Calculated properties

| crystal | symmetry | system | functional | result |
|---|---|---|---|---|
| SrZnGaGe2 | I-4m2 | - | DFT (r2SCAN) | density of states within about 0.2 eV of the Fermi level 0.251 states/eV per atom; shear modulus (Hill average) 18.83 GPa; Young's modulus (Hill average) 51.02 GPa; elastic constant C11 71.57 GPa; elastic constant C12 61.70 GPa; elastic constant C13 45.07 GPa |
| HfTaNbC2 | Imm2 | -1% biaxial strain in the (001) plane | DFT (LDA) | density of states within about 0.2 eV of the Fermi level 0.288 states/eV per atom |